Q: What does r2SCAN+rVV10 give for the band of the symmetric Si-C stretch of CH3 bonded to Si (one mode per cell) at the reacting site after the step N-H* + SiMe3(NMe2) → N-SiMe3* + HNMe2 on monoclinic HfO2(001) after amination, bearing bridging NH2 at 3.8 nm⁻² and bridging OH at 3.8 nm⁻² (1.1 nm² per periodic cell) (remark: the product may have lower forms)?
A: The mean length of the stretching bonds is 1.871 Å and the Cartesian force constant between the bond's two atoms (along the bond) is 14.5 eV/Å².

Task: estimate the rev-vdW-DF2 result for the band of the Si-O stretch of OH bonded to Hf and Si (one mode per cell) at the reacting site after the step Hf-O-H* + SiCl4 → Hf-O-SiCl3* + HCl (earlier: HfCl4 binds at O-H and loses Cl as HCl, then H2O replaces the grafted group's Cl with OH, releasing HCl (three times)) on (101) surface of α-cristobalite SiO2 with 4.9 Q³ silanols/nm² (1.6 nm² per periodic cell) (remark: the product may have lower forms).
Answer: mean length of the stretching bonds 1.686 Å

Task: estimate the rev-vdW-DF2 result for the band of the antisymmetric Si-C stretch of CH3 bonded to Si (mixed with the rock of CH3 bonded to Si; 2 modes per cell) at the reacting site after the step Si-H* + SiMe3(NMe2) → Si-SiMe3* + HNMe2 on Si(100)-(2×1), with one H on each dimer atom (1.2 nm² cell) (remark: the product may have lower forms).
Answer: mean length of the stretching bonds 1.886 Å

Task: estimate the DFT (PBEsol) result for the band of the Ni-C stretch of C bonded to Ni and O (one mode per cell) at the reacting site after the step Ni(CO)4 → Ni(CO)3* + CO* on bare Ru(0001) surface (1.0 nm² per periodic cell) (remark: the product may have lower forms).
Answer: mean length of the stretching bonds 1.759 Å

Q: What does r2SCAN+rVV10 give for the band of the antisymmetric Ru-C stretch of C bonded to O and Ru (mixed with the skeletal bend at C bonded to three C and Ru; one mode per cell) at the reacting site after the step Ru(dmbd)(CO)3 → Ru(dmbd)(CO)2* + CO (dmbd = 2,3-dimethylbutadiene) on (0001)-oriented β-Si3N4 with 6.0 NH2 and 6.0 NH surface species per nm² (1.5 nm² per periodic cell) (remark: the product may have lower forms)?
A: The mean length of the stretching bonds is 1.869 Å and the Cartesian force constant between the bond's two atoms (along the bond) is 12.3 eV/Å².